Computed values

optB88-vdW run on HfTa2AlC4 [P1, No. 1], P1 ordering, 58% unlike pairs (remark: doubtful: it includes the strain energy of another functional's geometry) finished: total-energy difference E − E(ordered C2/m) = 4.745 meV/atom
PET-MAD-S 1.6 (machine-learned potential) run on TaNb2MoC4 [P-1, No. 2], ordered, space group P-1 (remark: doubtful: the cells may differ in a second way, such as a distortion that only some of them made, so their differences needn't come from the stated change) finished: total-energy difference E − E(ordered C2/m) = -12.77 meV/atom
DFT-HSE06 run on Ir4CuAuZn6 [C2/m, No. 12], ordered, space group Immm (remark: doubtful: it includes the strain energy of another functional's geometry) finished: total-energy difference E − E(ordered C2/m) = -2.266 meV/atom
DFT-r2SCAN run on ordered Hf0.5Ti0.5Se2 [C2/c, No. 15] (remark: doubtful: it includes the strain energy of another functional's geometry) finished: total-energy difference E − E(ordered C2/m) = -0.082 meV/atom
vdW-DF-C09 run on KAgHgS2 [P1] (remark: doubtful: it includes the strain energy of another functional's geometry) finished: total-energy difference E − E(ordered C2/m) = 5.163 meV/atom
optB88-vdW run on Hf4CN2 [P1], P1 order with 75% unlike pairs (remark: doubtful: it includes the strain energy of another functional's geometry) finished: total-energy difference E − E(ordered C2/m) = -19.79 meV/atom
HSE12 run on Li2SnI4 [P1, No. 1], P1 ordering, 62% unlike pairs (remark: doubtful: it includes the strain energy of another functional's geometry) finished: total-energy difference E − E(ordered C2/m) = -2.827 meV/atom
HSE06+D3 run on ZrICl [P1, No. 1], ordered, space group P1 finished: total-energy difference E − E(ordered C2/m) = 29.26 meV/atom
MACE-MPA-0 (machine-learned potential) run on WOBr2I2 [P-1], P-1 order with 57% unlike pairs (remark: doubtful: it includes the strain energy of another functional's geometry) finished: total-energy difference E − E(ordered C2/m) = -8.457 meV/atom
rev-vdW-DF2 run on SnTeS4 [P1, No. 1] finished: total-energy difference E − E(ordered C2/m) = -4.164 meV/atom
DFT-r2SCAN run on Sc2InGa2N5 [P1, No. 1] (remark: doubtful: it includes the strain energy of another functional's geometry) finished: total-energy difference E − E(ordered C2/m) = 2.265 meV/atom
GFN1-xTB (tight binding) run on Pb3HgTe4 [P-1, No. 2], ordered, space group P-1 (remark: doubtful: a label or description may not fit the structure that was computed) finished: total-energy difference E − E(ordered C2/m) = 0.011 meV/atom
rev-vdW-DF2 run on Hf3PtSe8 [P1], P1 order (remark: doubtful: a label or description may not fit the structure that was computed) finished: total-energy difference E − E(ordered C2/m) = 21.88 meV/atom
r²SCAN+rVV10 run on W2Rh2CoAl5 [P1, No. 1], ordered, space group P1 (remark: doubtful: it includes the strain energy of another functional's geometry) finished: total-energy difference E − E(ordered C2/m) = -1.071 meV/atom
HSE06+D3(BJ) run on Ta2SnS6 [P1, No. 1], ordered, space group P1 (remark: doubtful: it includes the strain energy of another functional's geometry) finished: total-energy difference E − E(ordered C2/m) = 30.47 meV/atom